{"formula": "gaseous Cu(thd)2", "case": "name: bis(2,2,6,6-tetramethyl-3,5-heptanedionato)copper", "xc": "binary-encounter-Bethe (BEB) theory on Hartree-Fock orbitals with an ωB97M-V threshold", "remark": "not checked against measurements", "maximum total electron-impact ionization cross section [Å²]": 59.2, "peak position of the electron-impact ionization cross section [eV]": 82}
{"formula": "gaseous SbCl2Br", "case": "name: bromodichloroantimony", "xc": "binary-encounter-Bethe (BEB) theory on G0W0 levels//ωB97X-D3(BJ)", "remark": "this method missed its lab check", "maximum total electron-impact ionization cross section [Å²]": 15.5}
{"formula": "gaseous GeH2(tBu)", "case": "name: (tert-butyl)dihydridogermanium", "xc": "binary-encounter-Bethe (BEB) theory on Hartree-Fock orbitals with an ωB97M-V threshold", "remark": "this method missed its lab check", "maximum total electron-impact ionization cross section [Å²]": 15.0}
{"formula": "gaseous TaF5(SMe2)", "case": "name: (dimethyl sulfide)pentafluorotantalum", "xc": "binary-encounter-Bethe (BEB) theory on G0W0 levels//ωB97X-D3(BJ)", "remark": "not checked against measurements", "maximum total electron-impact ionization cross section [Å²]": 18.6, "peak position of the electron-impact ionization cross section [eV]": 96}
{"formula": "gaseous CrO2(OH)2", "case": "name: dihydroxodioxochromium", "xc": "binary-encounter-Bethe (BEB) theory on G0W0 levels//ωB97X-D3(BJ)", "remark": "not checked against measurements", "maximum total electron-impact ionization cross section [Å²]": 10.3, "peak position of the electron-impact ionization cross section [eV]": 100}
{"formula": "gaseous MnOBr", "case": "name: bromooxomanganese", "xc": "binary-encounter-Bethe (BEB) theory on G0W0 levels//ωB97X-D3(BJ)", "remark": "not checked against measurements; spin-contaminated", "maximum total electron-impact ionization cross section [Å²]": 9.17, "peak position of the electron-impact ionization cross section [eV]": 78}
{"formula": "gaseous GaMe(Me-amd)", "case": "name: (N,N'-dimethylacetamidinato)(methyl)gallium", "xc": "binary-encounter-Bethe (BEB) theory on G0W0 levels//ωB97X-D3(BJ)", "remark": "this method missed its lab check", "maximum total electron-impact ionization cross section [Å²]": 22.6}
{"formula": "gaseous In(C5Me5)Me", "case": "name: methyl(pentamethylcyclopentadienyl)indium", "xc": "binary-encounter-Bethe (BEB) theory on G0W0 levels//ωB97X-D3(BJ)", "remark": "this method missed its lab check", "maximum total electron-impact ionization cross section [Å²]": 36.1}
{"formula": "gaseous ZrI", "case": "name: zirconium monoiodide", "xc": "binary-encounter-Bethe (BEB) theory on G0W0 levels//ωB97X-D3(BJ)", "remark": "not checked against measurements; a ground state's spin is unsure", "maximum total electron-impact ionization cross section [Å²]": 13.4, "peak position of the electron-impact ionization cross section [eV]": 48}
{"formula": "gaseous TaOBr2", "case": "name: dibromooxotantalum", "xc": "binary-encounter-Bethe (BEB) theory on G0W0 levels//ωB97X-D3(BJ)", "remark": "not checked against measurements", "maximum total electron-impact ionization cross section [Å²]": 14.1, "peak position of the electron-impact ionization cross section [eV]": 68}
{"formula": "gaseous Ru(allyl)Cl(CO)3", "case": "name: (allyl)tricarbonylchlororuthenium", "xc": "binary-encounter-Bethe (BEB) theory on G0W0 levels//ωB97X-D3(BJ)", "remark": "not checked against measurements", "maximum total electron-impact ionization cross section [Å²]": 26.2, "peak position of the electron-impact ionization cross section [eV]": 79}
{"formula": "gaseous NbH", "case": "name: niobium monohydride", "xc": "binary-encounter-Bethe (BEB) theory on G0W0 levels//ωB97X-D3(BJ)", "remark": "not checked against measurements", "maximum total electron-impact ionization cross section [Å²]": 8.10, "peak position of the electron-impact ionization cross section [eV]": 52}
{"formula": "gaseous HfCl3(Me-amd)", "case": "name: trichloro(N,N'-dimethylacetamidinato)hafnium", "xc": "binary-encounter-Bethe (BEB) theory on G0W0 levels//ωB97X-D3(BJ)", "remark": "not checked against measurements", "maximum total electron-impact ionization cross section [Å²]": 29.6, "peak position of the electron-impact ionization cross section [eV]": 72}
{"formula": "gaseous SnCl(NMe2)", "case": "name: chloro(dimethylamido)tin", "xc": "binary-encounter-Bethe (BEB) theory on G0W0 levels//ωB97X-D3(BJ)", "remark": "this method missed its lab check", "maximum total electron-impact ionization cross section [Å²]": 16.5}
{"formula": "gaseous isoprene", "case": "name: 2-methyl-1,3-butadiene", "xc": "binary-encounter-Bethe (BEB) theory on G0W0 levels//ωB97X-D3(BJ)", "remark": "this method missed its lab check", "maximum total electron-impact ionization cross section [Å²]": 13.3}
{"formula": "gaseous XeF4", "case": "name: xenon tetrafluoride", "xc": "binary-encounter-Bethe (BEB) theory on G0W0 levels//ωB97X-D3(BJ)", "remark": "this method missed its lab check", "maximum total electron-impact ionization cross section [Å²]": 8.98}
{"formula": "gaseous Pt(CO)2(OH2)", "case": "name: aquadicarbonylplatinum", "xc": "binary-encounter-Bethe (BEB) theory on G0W0 levels//ωB97X-D3(BJ)", "remark": "not checked against measurements", "maximum total electron-impact ionization cross section [Å²]": 16.3, "peak position of the electron-impact ionization cross section [eV]": 82}
{"formula": "gaseous Ru(O2CH)", "case": "name: (formato)ruthenium", "xc": "binary-encounter-Bethe (BEB) theory on G0W0 levels//ωB97X-D3(BJ)", "remark": "not checked against measurements", "maximum total electron-impact ionization cross section [Å²]": 12.6, "peak position of the electron-impact ionization cross section [eV]": 81}
{"formula": "gaseous SeH(NCO)", "case": "name: hydrido(isocyanato)selenium", "xc": "binary-encounter-Bethe (BEB) theory on Hartree-Fock orbitals with an ωB97M-V threshold", "remark": "this method missed its lab check", "maximum total electron-impact ionization cross section [Å²]": 8.14}
{"formula": "gaseous TiH2F2", "case": "name: difluorodihydridotitanium", "xc": "binary-encounter-Bethe (BEB) theory on G0W0 levels//ωB97X-D3(BJ)", "remark": "not checked against measurements", "maximum total electron-impact ionization cross section [Å²]": 6.57, "peak position of the electron-impact ionization cross section [eV]": 98}
{"formula": "gaseous Ir(MeCp)(C4H6)", "case": "name: (butadiene)(methylcyclopentadienyl)iridium", "xc": "binary-encounter-Bethe (BEB) theory on G0W0 levels//ωB97X-D3(BJ)", "remark": "not checked against measurements", "maximum total electron-impact ionization cross section [Å²]": 34.4, "peak position of the electron-impact ionization cross section [eV]": 70}
{"formula": "gaseous GeCl2(NH2)", "case": "name: amidodichlorogermanium", "xc": "binary-encounter-Bethe (BEB) theory on Hartree-Fock orbitals with an ωB97M-V threshold", "remark": "this method missed its lab check", "maximum total electron-impact ionization cross section [Å²]": 11.6}
{"formula": "gaseous Ba(OH)2", "case": "name: dihydroxobarium", "xc": "binary-encounter-Bethe (BEB) theory on Hartree-Fock orbitals with an ωB97M-V threshold", "remark": "this method missed its lab check; too low, as an outer core shell is left out", "maximum total electron-impact ionization cross section [Å²]": 8.21}
{"formula": "gaseous Al(SiMe3)Cl2", "case": "name: dichloro(trimethylsilyl)aluminium", "xc": "binary-encounter-Bethe (BEB) theory on Hartree-Fock orbitals with an ωB97M-V threshold", "remark": "this method missed its lab check", "maximum total electron-impact ionization cross section [Å²]": 20.6}